DFT results

With DFT-r2SCAN, we obtain for MgN2Zr (space group I41/amd) an electric field gradient V_zz at the N site of 1.05 10²¹ V/m², a η_Q(N) of 0.79 and a highest ¹⁴N NQR frequency of 0.493 MHz.

With DFT-r2SCAN, we obtain for MgIn2N2 (space group R-3m) an electric field gradient V_zz at the N site of 0.30 10²¹ V/m², a η_Q(N) of 0.00 and a highest ¹⁴N NQR frequency of 0.110 MHz.